Simulation summary

Calculations on a Zn atom (bonded to 4 O; to 5 O without the defect; 3.58 Å from the defect) at interstitial H (charge +1; as a hydroxyl; nearest metals Zn at 2.4 Å, Ga at 2.4 Å, In at 2.4 Å, Zn at 2.6 Å and In at 2.7 Å) in a-In–Ga–Zn–O with cation ratio In:Ga:Zn = 2:1:3 with LAK on r2SCAN geometries (remark: such values missed their lab check; a learned potential made the glass; includes a lasting rearrangement of the glass) yield a ⁶⁷Zn quadrupolar coupling constant C_Q of 26.1 MHz.

With HSE06 on r2SCAN geometries, we obtain for a Zn atom (bonded to 4 O; 3.92 Å from the defect) at an O vacancy holding one H (charge -1; as H on metal; the missing O was bonded to 4 Zn; nearest metals Zn at 1.7 Å, Zn at 2.0 Å, Zn at 2.3 Å, Zn at 2.7 Å and Zn at 3.3 Å) in gallium zinc oxide (amorphous, 1 Ga per 2 Zn) (remark: such values missed their lab check; a learned potential made the glass; it may ionize in a larger cell; metals trap two of the electrons, and in HSE06 such forms are almost never as stable as charge +1; includes a lasting rearrangement of the glass) a ⁶⁷Zn quadrupolar coupling constant C_Q of -17.1 MHz.

With LAK on r2SCAN geometries, we obtain for a Zn atom (bonded to 3 O and 1 H; to 4 O without the defect; 1.76 Å from the defect) at an O vacancy holding two H (charge +2; as one H on metal and a hydroxyl; the missing O was bonded to 4 Zn; nearest metals Zn at 1.9 Å, Zn at 1.9 Å, Zn at 2.3 Å, Zn at 2.9 Å and Zn at 3.1 Å) in gallium zinc oxide (amorphous, 1 Ga per 5 Zn) (remark: such values missed their lab check; a learned potential made the glass) a ⁶⁷Zn quadrupolar coupling constant C_Q of -23.6 MHz.

Calculations on a Zn atom (bonded to 4 O; 2.93 Å from the defect) at an O vacancy holding one H (charge -1; as H on metal; the missing O was bonded to 2 Ga and 1 Zn; nearest metals Ga at 1.2 Å, Ga at 1.7 Å, Zn at 2.7 Å, Ga at 3.5 Å and Zn at 3.6 Å) in gallium zinc oxide (amorphous, 1 Ga per 1 Zn) with r²SCAN (remark: such values missed their lab check; a learned potential made the glass; metals trap two of the electrons) yield a ⁶⁷Zn quadrupolar coupling constant C_Q of 18.3 MHz and an asymmetry ηQ of the quadrupole coupling tensor of 0.70.

With LAK on r2SCAN geometries, we obtain for a Zn atom (bonded to 4 O; 3.82 Å from the defect) at interstitial H (charge -1; as a hydroxyl; nearest metals Zn at 2.2 Å, Zn at 2.4 Å, Zn at 2.5 Å, In at 2.7 Å and In at 2.7 Å) in amorphous In-Zn oxide (In:Zn = 1:2) (remark: such values missed their lab check; a learned potential made the glass; metals trap two of the electrons, and in HSE06 such forms are almost never as stable as charge +1; includes a lasting rearrangement of the glass; the sign means little, as η is near 1) a ⁶⁷Zn quadrupolar coupling constant C_Q of 23.2 MHz.

With LAK on r2SCAN geometries, we obtain for a Zn atom (bonded to 4 O; 3.82 Å from the defect) at an O vacancy holding two H (charge +2; as one H on metal and a hydroxyl; the missing O was bonded to 2 In and 2 Zn; nearest metals Zn at 1.9 Å, In at 2.2 Å, In at 2.5 Å, Zn at 2.6 Å and Ga at 3.3 Å) in a-In–Ga–Zn–O with cation ratio In:Ga:Zn = 1:1:2 (remark: such values missed their lab check; a learned potential made the glass) a ⁶⁷Zn quadrupolar coupling constant C_Q of 17.6 MHz.

With HSE06 on r2SCAN geometries, we obtain for a Zn atom (bonded to 4 O; 2.39 Å from the defect) at an O vacancy holding two H (charge +2; as one H on metal and a hydroxyl; the missing O was bonded to 1 In, 1 Ga and 1 Zn; nearest metals Ga at 1.7 Å, In at 2.3 Å, Zn at 2.4 Å, In at 3.3 Å and Zn at 3.4 Å) in a-In–Ga–Zn–O with cation ratio In:Ga:Zn = 2:1:2 (remark: such values missed their lab check; a learned potential made the glass; the sign means little, as η is near 1) a ⁶⁷Zn quadrupolar coupling constant C_Q of 23.8 MHz.

With HSE06 on r2SCAN geometries, we obtain for a Zn atom (bonded to 4 O; 2.65 Å from the defect) at interstitial H (charge -1; as a hydroxyl; nearest metals Zn at 2.6 Å, Zn at 2.7 Å, Zn at 2.9 Å, Ga at 3.0 Å and In at 3.2 Å) in a-In–Ga–Zn–O with cation ratio In:Ga:Zn = 1:3:6 (remark: such values missed their lab check; a learned potential made the glass; it may ionize in a larger cell; metals trap two of the electrons, and in HSE06 such forms are almost never as stable as charge +1; the sign means little, as η is near 1) a ⁶⁷Zn quadrupolar coupling constant C_Q of 10.8 MHz.

With LAK on r2SCAN geometries, we obtain for a Zn atom (with a share of the trapped electrons; neighbours O at 2.08, 2.11 and 2.17 Å; nearest metal Zn at 2.60 Å; 1.56 Å from the defect) at an O vacancy (charge 0; the missing O was bonded to 4 Zn; nearest metals Zn at 1.6 Å, Zn at 1.6 Å, Zn at 1.7 Å, Zn at 2.1 Å and Ga at 3.5 Å) in a-In–Ga–Zn–O with cation ratio In:Ga:Zn = 5:1:6 (remark: such values missed their lab check; a learned potential made the glass) a ⁶⁷Zn quadrupolar coupling constant C_Q of 14.7 MHz and an asymmetry ηQ of the quadrupole coupling tensor of 0.51.

With HSE06 on r2SCAN geometries, we obtain for a Zn atom (bonded to 4 O at 1.94 to 2.06 Å) in a-In–Ga–Zn–O with cation ratio In:Ga:Zn = 1:4:1 (defect-free, quenched sample 7) (remark: such values missed their lab check; a learned potential made the glass) a ⁶⁷Zn quadrupolar coupling constant C_Q of -23.2 MHz.

Calculations on a Zn atom (bonded to 4 O; to 5 O without the defect; 2.22 Å from the defect) at an O vacancy (charge 0; the missing O was bonded to 2 In and 1 Zn; nearest metals In at 1.2 Å, In at 2.1 Å, Zn at 2.2 Å, Zn at 3.1 Å and In at 3.4 Å) in indium zinc oxide (amorphous, 5 In per 1 Zn) with HSE06 on r2SCAN geometries (remark: such values missed their lab check; a learned potential made the glass) yield a ⁶⁷Zn quadrupolar coupling constant C_Q of 30.9 MHz.

With HSE06 on r2SCAN geometries, we obtain for a Zn atom (with a share of the trapped electrons; neighbours O at 1.98, 1.98 and 2.16 Å; nearest metal Zn at 2.51 Å; 1.51 Å from the defect) at an O vacancy (charge 0; the missing O was bonded to 1 In and 3 Zn; nearest metals Zn at 1.5 Å, Zn at 1.6 Å, Zn at 1.6 Å, In at 2.4 Å and Zn at 3.6 Å) in a-In–Ga–Zn–O with cation ratio In:Ga:Zn = 1:1:4 (remark: such values missed their lab check; a learned potential made the glass) a ⁶⁷Zn quadrupolar coupling constant C_Q of 27.0 MHz and an asymmetry ηQ of the quadrupole coupling tensor of 0.71.